Simulation summary

Calculations on Ge substituting for Si (4-fold site) in Ca2Ni4AlSi3 (space group C222) (1 in 9) with HSE06 hybrid DFT yield a density of states within about 0.4 eV of the Fermi level of 0.467 states/eV per atom.

Calculations on AuFe3N (space group #221) with GGA-PBEsol yield a density of states within about 0.4 eV of the Fermi level of 0.967 states/eV per atom, a spin polarisation near the Fermi level of -57.29 %, a largest spin moment on one atom of 2.342 μB, a magnetocrystalline anisotropy (positive for an easy axis) of 0.000 meV/atom, a magnetocrystalline anisotropy per volume (positive for an easy axis) of 0.000 MJ/m³ and an orbital moment of the most magnetic element of 0.049 μB.

Calculations on a neutral Al antisite on the Zr site in Al3VZr2 (space group #166) (supercell size: 24 atoms) with HSE06 hybrid DFT yield a density of states within about 0.4 eV of the Fermi level of 0.529 states/eV per atom.

With DFT-LDA, we obtain for an Y substitutional on Ti (15-fold site) in Sn3Ti5 (space group #193) (1-in-20 replacement) a density of states within about 0.4 eV of the Fermi level of 0.943 states/eV per atom.

Calculations on InY3Mg2 (space group #164) with GGA-PBEsol yield a density of states within about 0.4 eV of the Fermi level of 0.866 states/eV per atom.

With GGA-PBEsol, we obtain for a neutral vacancy on the La sublattice in Pt4MnLa2Si3 (space group #115) (supercell size: 30 atoms) (remark: not the ground state) a density of states within about 0.4 eV of the Fermi level of 0.628 states/eV per atom, a spin polarisation near the Fermi level of -4.58 %, a net spin moment of the cell of 11.12 μB and a largest spin moment on one atom of 3.563 μB.

Calculations on an In substitutional on Si (site 3 of 3) in Ir3Y2Si5 (space group #15) (1-in-20 replacement) with GGA-PBEsol yield a density of states within about 0.4 eV of the Fermi level of 0.350 states/eV per atom.

With MS1, we obtain for a neutral vacancy on the Cu sublattice (next to 4 Cu and 8 Rh) in Cu5Rh4 (space group #139) (supercell size: 27 atoms) a density of states within about 0.4 eV of the Fermi level of 1.086 states/eV per atom.

Calculations on AlB2-type YSi2 with r²SCAN+SOC yield a density of states within about 0.4 eV of the Fermi level of 0.506 states/eV per atom.

With optB88-vdW, we obtain for a neutral vacancy on the Al sublattice (12-fold site) in Al3Co (space group #63) (supercell size: 24 atoms) a density of states within about 0.4 eV of the Fermi level of 0.430 states/eV per atom, a spin polarisation near the Fermi level of -0.56 %, a net spin moment of the cell of 0.136 μB and a largest spin moment on one atom of 0.068 μB.

With r2SCAN meta-GGA, we obtain for a Ga substitutional on B (site 1 of 3) in MoW2NbB4 (space group #38) (1-in-12 replacement) a density of states within about 0.4 eV of the Fermi level of 0.375 states/eV per atom.

Calculations on a neutral vacancy on the Ge sublattice (5-fold site) in Zn4AgCa2Ge3 (space group #115) (supercell size: 30 atoms) with r2SCAN meta-GGA yield a density of states within about 0.4 eV of the Fermi level of 0.239 states/eV per atom.

With GGA-PBEsol, we obtain for ordered Hf0.25Ti0.75Zn2 (space group #156) a density of states within about 0.4 eV of the Fermi level of 0.707 states/eV per atom, a spin polarisation near the Fermi level of -10.85 % and a largest spin moment on one atom of 1.065 μB.

Calculations on a neutral vacancy on the Ru sublattice (site 1 of 3) in Ru5VSc4 (space group #123) (supercell size: 40 atoms) with HSE06 hybrid DFT yield a density of states within about 0.4 eV of the Fermi level of 0.393 states/eV per atom.

With HSEsol, we obtain for an In substitutional on Sn (5-fold site) in Sn2Rh2Sr (space group #67) (1-in-12 replacement) a density of states within about 0.4 eV of the Fermi level of 0.390 states/eV per atom.

With rMGGAC, we obtain for a Pt substitutional on Ir in IrNb3 (space group #223) (with 12.5% platinum) a density of states within about 0.4 eV of the Fermi level of 0.736 states/eV per atom.

With r²SCAN+rVV10, we obtain for NiRh3B2 (space group #12) a density of states within about 0.4 eV of the Fermi level of 0.572 states/eV per atom.

Calculations on a neutral vacancy on the Si sublattice (next to 1 Mo, 5 Si and 4 W) in MoW3Ge2Si6 (space group #6) (supercell size: 24 atoms) with TPSS yield a density of states within about 0.4 eV of the Fermi level of 0.377 states/eV per atom.

Calculations on a neutral vacancy on the Mg sublattice (next to 6 Ga, 2 In and 4 Mg) in Ga5InMg6 (space group #12) (supercell size: 24 atoms) with r2SCAN meta-GGA yield a density of states within about 0.4 eV of the Fermi level of 0.352 states/eV per atom.

With HSE06+D3(BJ), we obtain for P substituting for Te (site 2 of 4) in HfTiSe2Te2 (space group P3m1) (1 in 12) a density of states within about 0.4 eV of the Fermi level of 0.177 states/eV per atom.

Calculations on Ni2Pd4Ge2Si (space group #38) with HSE06 hybrid DFT yield a density of states within about 0.4 eV of the Fermi level of 0.200 states/eV per atom.

Calculations on the (001) IrNb surface (space group #51) (4.8 Å slab) with HSE06 hybrid DFT yield a density of states within about 0.4 eV of the Fermi level of 0.541 states/eV per atom.

Calculations on Au substituting for Cu in Ag3Cu (space group P4/nmm) (12.5% Au) with HSE06 hybrid DFT yield a density of states within about 0.4 eV of the Fermi level of 0.254 states/eV per atom.

With GGA-PBEsol, we obtain for a Sb substitutional on Nb in Pt2Nb (space group #71) (1-in-9 replacement) a density of states within about 0.4 eV of the Fermi level of 0.574 states/eV per atom.

With vdW-DF-C09, we obtain for a neutral Ni antisite on the Al site in Al3CuNiPdY3 (space group #143) (supercell size: 27 atoms) a density of states within about 0.4 eV of the Fermi level of 0.719 states/eV per atom.

With r²SCAN+SOC, we obtain for an Ag substitutional on Zn in ZnPdIr2Sc4 (space group #166) (1-in-4 replacement) a density of states within about 0.4 eV of the Fermi level of 0.496 states/eV per atom.

With r2SCAN meta-GGA, we obtain for a neutral vacancy on the C sublattice in ZnTi3CN (space group #164) (supercell size: 48 atoms) a density of states within about 0.4 eV of the Fermi level of 0.479 states/eV per atom.

Calculations on a neutral Cu vacancy in CuGa4Al (space group I4/mcm) (24-atom cell) with GGA-PBEsol yield a density of states within about 0.4 eV of the Fermi level of 0.332 states/eV per atom.

With r2SCAN meta-GGA, we obtain for a Mo substitutional on Al in MoSi2-type AlAu2 (1-in-9 replacement) a density of states within about 0.4 eV of the Fermi level of 0.242 states/eV per atom, a spin polarisation near the Fermi level of 5.89 % and a largest spin moment on one atom of 1.246 μB.

With r2SCAN meta-GGA, we obtain for a neutral Ag antisite on the Cu site (site 2 of 2) in Cu2AgI4 (space group #82) (supercell size: 35 atoms) a density of states within about 0.4 eV of the Fermi level of 0.745 states/eV per atom.

With HSE06 hybrid DFT, we obtain for ZnSc6Sb2 (space group #189) a density of states within about 0.4 eV of the Fermi level of 0.748 states/eV per atom.

With HSE06 hybrid DFT, we obtain for Te substituting for S (next to 3 Co and 1 S) in Co3CuS8 (space group R-3) (1 in 16) a density of states within about 0.4 eV of the Fermi level of 0.317 states/eV per atom.